Computed values

1. threefold-coordinated Si atom with one dangling bond and three N neighbours, near the interface between Si3N4 and the polar faces of Al0.25Ga0.75N, 5.1 Å into the amorphous Si3N4 from interface 2, the N face, (000-1), of Al0.25Ga0.75N against Si3N4, total charge 0, reaction: Si• + HF → Si-F + H: HSE06 (remark: one path at one site in one model; the start was held apart, and is no minimum; the path dips below its start; not checked against measurements) energy of the initial state relative to the neutral dangling bond alone and HF in the gas -0.04 eV
2. perovskite SrTiO3 with 1 Mg for Ti and 2 La for Sr in 4 formula units, lowest arrangement found, stress-free, space group P1, pseudocubic axes a ≤ b ≤ c, single domain at 0 K and fixed strain: r2SCAN+rVV10 with PBEsol's Born charges and ε∞ (remark: this method missed its lab check; the cell is polar, so this may be a frozen ferroelectric's response; omits the quantum motion that keeps real SrTiO3 non-polar) permittivity between fields of ±1 MV/cm (along c) 116, polarization induced by 1 MV/cm (along c, in the stiffer sense) 9.65 μC/cm², energy density stored at 1 MV/cm (along c, in the stiffer sense) 4.28 J/cm³, polarization induced by 1 MV/cm (along c, in the softer sense) 10.72 μC/cm², energy density stored at 1 MV/cm (along c, in the softer sense) 5.55 J/cm³
3. polar orthorhombic (Pca21) HfO2 with Bi on 12.5% of the cation sites and compensating vacancies on 3.12% of the O sites, cell and ions relaxed to zero stress, single Hf28Bi4O62 SQS cell: r2SCAN+rVV10 mean Born effective charge of Bi 4.53 e, mean Born effective charge of Hf 5.23 e, mean Born effective charge of O -2.65 e
4. Pb-substituted rutile TiO2 (8-f.u. supercell, 1 Pb_Ti, 1 oxygen vacancy), Cm symmetry, lowest in energy of the configurations tested, zero-stress cell, axes as in ideal rutile (a ≤ b), single domain at constant strain and 0 K: LDA (remark: the same calculation in r2SCAN+rVV10 missed its lab check; the rutile cell is partly reconstructed; the cell is polar, so this may be a frozen ferroelectric's response; undoped rutile TiO2 comes out much too soft) permittivity between fields of ±1 MV/cm (along c) 60.2, polarization induced by 1 MV/cm (along c, in the stiffer sense) 5.10 μC/cm², energy density stored at 1 MV/cm (along c, in the stiffer sense) 2.50 J/cm³, polarization induced by 1 MV/cm (along c, in the softer sense) 5.39 μC/cm², energy density stored at 1 MV/cm (along c, in the softer sense) 2.69 J/cm³
5. gas-phase reaction GaCl2(NiPr2) → GaCl2 + NiPr2: PBE0-D3(BJ) (remark: not checked against measurements) bond dissociation enthalpy at 298 K 292.1 kJ/mol, reaction entropy at 298 K and 1 bar 199 J/(mol K)
6. aqueous [Ce(C6H4O2)(OH)(H2O)4], distorted pentagonal bipyramidal, doublet, ligand bound by 2 phenolic O; ligand, in any protonation state: catecholate: ωB97M-V/SMD//B3LYP-D4 with no outer waters lowest Wiberg bond order from Ce to the ligand's phenolic O 0.52, highest Wiberg bond order from Ce to the ligand's phenolic O 0.53, Wiberg bond order from Ce to hydroxide 0.81, lowest Wiberg bond order from Ce to water 0.22, highest Wiberg bond order from Ce to water 0.25
7. HfZrO4 [Pc, #7], Hf-site Fe, polar orthorhombic phase, Hf and Zr in alternate (001) planes, charge +2, spin 2, about C1 symmetry, nucleus: Zr with 7 O at 2.01 to 2.35 Å, 3.28 Å from the atom with the most spin: DD-PBE0 on HSE06 geometries (remark: a lower, rearranged state exists; the ground state is unsure) net spin on the atom (in its Voronoi cell) 0.005 electrons
8. CN adsorbed on Ru(0001) precovered with 5.9 N per nm², 1.02 nm² cell: rev-vdW-DF2 shortest bond from adsorbate C to surface Ru 1.98 Å, shortest bond from adsorbate N to surface Ru 2.28 Å, C-N bond length within the adsorbate 1.23 Å